r2SCAN meta-GGA run on Cr6 Pd1 Ru1 (Pm-3, #200) finished: electronic DOS in a window of about ±0.4 eV centered on the Fermi energy = 1.241 states/eV per atom
r2SCAN+SOC run on RuN2 (Pnnm), Bi substituting for Ru, 1 in 8 finished: electronic DOS in a window of about ±0.4 eV centered on the Fermi energy = 0.362 states/eV per atom
vdW-DF-cx run on La6 Rh1 Sb2 (P31m, #157) finished: electronic DOS in a window of about ±0.4 eV centered on the Fermi energy = 1.226 states/eV per atom
r2SCAN+SOC run on Cu1 Nb1 Sn1 (Pnma, #62) finished: electronic DOS in a window of about ±0.4 eV centered on the Fermi energy = 0.283 states/eV per atom
r2SCAN meta-GGA run on Fe3Co2Ni7 (Pm), Zn substituting for Ni (site 3 of 4), 1 in 14 finished: electronic DOS in a window of about ±0.4 eV centered on the Fermi energy = 0.585 states/eV per atom, spin polarization around the Fermi energy = -50.16 %, total magnetization of the cell = 32.86 μ_B, largest local spin magnetic moment μ_spin = 3.051 μ_B
OFR2 run on ZrPdTe4 (P-3m1), neutral Pd vacancy, 24-atom cell finished: electronic DOS in a window of about ±0.4 eV centered on the Fermi energy = 0.557 states/eV per atom
r2SCAN meta-GGA run on Al1 Fe8 Nb2 Ta1 (P3m1, #156), neutral Nb monovacancy (next to 1 Al, 12 Fe and 3 Ta), 36-atom cell finished: electronic DOS in a window of about ±0.4 eV centered on the Fermi energy = 0.700 states/eV per atom, spin polarization around the Fermi energy = 7.51 %, total magnetization of the cell = 46.57 μ_B, largest local spin magnetic moment μ_spin = 2.471 μ_B
HSE06 hybrid DFT run on ordered Zr0.125Ti0.875N (Cmmm, #65), neutral Ti monovacancy (site 2 of 4), 32-atom cell finished: electronic DOS in a window of about ±0.4 eV centered on the Fermi energy = 0.282 states/eV per atom
r2SCAN+SOC run on Rh4 Sb1 Sn3 (Pm, #6), neutral B interstitial, 32-atom cell finished: electronic DOS in a window of about ±0.4 eV centered on the Fermi energy = 0.319 states/eV per atom
HSE06 hybrid DFT run on Sn2Si5C6Ge (P1), neutral Ge-on-Si antisite (site 3 of 5), 28-atom cell finished: electronic DOS in a window of about ±0.4 eV centered on the Fermi energy = 0.083 states/eV per atom
SOGGA11 run on Se4 Ti5 (I4/m, #87), Si incorporated on the Ti sublattice (12-fold site), 1 in 15 finished: electronic DOS in a window of about ±0.4 eV centered on the Fermi energy = 0.739 states/eV per atom
DFT (PBEsol) run on TiAl3-type VPt3 finished: electronic DOS in a window of about ±0.4 eV centered on the Fermi energy = 0.932 states/eV per atom, spin polarization around the Fermi energy = 17.98 %, largest local spin magnetic moment μ_spin = 0.534 μ_B; vs experimental value: VPt3 (phase not stated): ordered moment = 1 μB (for V, 1.7 K, atomically ordered)